When ScHfAl [I4mm] is calculated with r2SCAN, the absorption cross section per particle volume (C_abs/V) for a small sphere immersed in water, 400 to 700 nm is 16 μm²/μm³ and the absorption cross section per particle volume (C_abs/V) for a small sphere immersed in water, 700 to 1350 nm is 4.9 μm²/μm³.
When UGa2 [P6/mmm] is calculated with r2SCAN, the interband contribution to ε2 at 3 eV is 14 and the interband contribution to ε2 at 5 eV is 12.
When Li3NpHf2S6 [C2/m] is calculated with r2SCAN, the heat of formation is -1.74 eV atom⁻¹.
We ran r2SCAN on PdO2 [R-3m] and found that its electronic band gap at the r2SCAN level without SOC is 1.35 eV.